Simulation summary

RuCp2 adsorbed on amorphous SiO2 with 4.1 OH per nm², molecularly adsorbed at 0.69 per nm² / RPA+rSE@PBEsol//r²SCAN+rVV10 (remark: not checked against measurements; one small patch, and a learned potential made the glass; the surface is metastable, as it has a lower form) / adsorption energy, defined as E(adsorbate/surface) − E(surface) − E(free adsorbate) -0.93 eV
ZnEt2 adsorbed on Mo(110), with half a layer of O in threefold hollows (2×1), molecularly adsorbed at 0.89 per nm² / r²SCAN+rVV10 (remark: not checked against measurements; at best metastable, as a reacted form is lower in r2SCAN+rVV10) / adsorption energy, defined as E(adsorbate/surface) − E(surface) − E(free adsorbate) -1.31 eV